Compound & Theory & Remark & Binding energy of the free neutral atom to the sheet (positive if bound) [eV] \\
\hline
single Fe atom adsorbed on a suspended 2H-WS$_{2}$ monolayer & r²SCAN+rVV10 & not checked against measurements & 1.65 \\
interstitial molybdenum within the layer of free-standing single-layer 2H-MoS$_{2}$ & HSE06 hybrid DFT & the same atoms are lower as another defect; not checked against measurements & 0.84 \\